DFT results

Calculations on Ti₃SnO₈ (P2, no. 3) with HSE yield a theoretical minimum direct energy gap of 4.20 eV and a theoretical E_gap with SO coupling of 4.04 eV.

With r²SCAN, we obtain for the (100) surface of Li10BaLa4Al4SiO20 (Cm) a surface energy of 1.19 J m-2.